First-principles data

- orthorhombic YMoB₄ in No. 55, In dopant on a B site (InB) (site 3 of 4), 1/32 substitution: LDA calculated energy separation between the highest filled and lowest empty states 0.000 eV
- hexagonal Ti₄SiN₃ in No. 194, Sn dopant on a Si site (SnSi), with 25% tin: LDA mean density of states in a window of roughly ±0.4 eV centred on E_F 0.473 states/eV per atom
- monoclinic Al₃InAsSb₃ in No. 8: PBEsol hole effective mass (harmonic mean over directions) 0.153 mₑ, VRH shear modulus G 28.44 GPa, modulus of elasticity (Hill average) 72.70 GPa, highest Gamma-point phonon wavenumber of the calculated cell 335.4 cm^-1, ΔH_mix relative to In₄AsSb₃ (I4̄2m) and Al₄AsSb₃ (I4̄2m) 2.008 meV per atom, Poisson's ratio (Voigt–Reuss–Hill average) 0.278
- tetragonal SrAl₂Te₄ in No. 125, Pb dopant on an Al site (PbAl) (site 2 of 2), 1/8 substitution: WC (remark: doubtful: it includes the strain energy of another functional's geometry) ΔE_sub 1.39 eV
- tetragonal Al₄Si₂SeS in No. 82: LDA CBM effective mass 0.38 mₑ
- rhombohedral Mn₅Al₈ in No. 160: r2SCAN (remark: doubtful) mean density of states in a window of roughly ±0.4 eV centred on E_F 0.531 states/eV per atom, spin polarization near the Fermi level -22.53 %, highest spin magnetic moment among all atomic sites 2.502 Bohr magnetons
- TaFe in Pm-3m, (110) surface, 8.6 Å film: HISS mean density of states in a window of roughly ±0.2 eV centred on E_F 0.480 states/eV per atom, spin polarization near the Fermi level 18.23 %, highest spin magnetic moment among all atomic sites 2.411 Bohr magnetons
- Ta₄Mo, thin (001)-oriented layer, slab thickness ca. 8 Å, Miller indices {100} in the underlying cubic lattice, V substitution at the outermost Ta positions: rVV10 mean density of states in a window of roughly ±0.2 eV centred on E_F 1.294 states/eV per atom
- InSiTeS₂, 2D sheet: HSE06 ionization potential (IP) 6.38 eV
- tetragonal Sc₄HfNi₅ in No. 123, (101) slab, 9.2 Å slab: PBEsol calculated band gap 0.00 eV
- HfRu2In in P4/mmm, neutral Hf vacancy, 32-atom cell, from the pure elements: r2SCAN formation energy 5.40 eV
- tetragonal TaCu₃ in No. 123, Ag dopant on a Cu site (AgCu) (13-fold site), 1/24 substitution: OFR2 mean density of states in a window of roughly ±0.4 eV centred on E_F 0.599 states/eV per atom